Simulation summary

spin-polarised G0W0 from r²SCAN gives murdochite-type Ni6MnO8 (space group Fm-3m) (start: r²SCAN) a margin from the conduction edge up to the lowest empty d level by G0W0 from r2SCAN of 0.00 eV.
spin-polarised G0W0 from r²SCAN predicts that Mg2AlCr3S8 (space group R-3m) (start: r²SCAN) has a margin from the conduction edge up to the lowest empty d level by G0W0 from r2SCAN of 0.00 eV.
spin-polarised G0W0 from r²SCAN predicts that FeCrTeO<sub>6</sub> (space group No. 102) has a margin from the conduction edge up to the lowest empty d level by G0W0 from r2SCAN of 0.00 eV.
spin-polarised G0W0 from r²SCAN predicts that FeTiTaO6 (space group P42nm) has a margin from the conduction edge up to the lowest empty d level by G0W0 from r2SCAN of 0.00 eV.